Q: What does HSE give for a C dopant on a B site complexed with an interstitial H atom in cubic BN (charge -1, spin 1/2, about Cs symmetry, nucleus: B with 4 N at 1.53 to 1.57 Å, 2.21 Å from the atom with the most spin, mean of 2 alike) (remark: this charge is never the stable one; in a test radical the isotropic part was over 25% off the all-electron value)?
A: The isotropic hyperfine parameter a for ¹¹B is 6.26 MHz and the A_dip(¹¹B) (A∥ = A_iso + 2A_dip) is 1.31 MHz.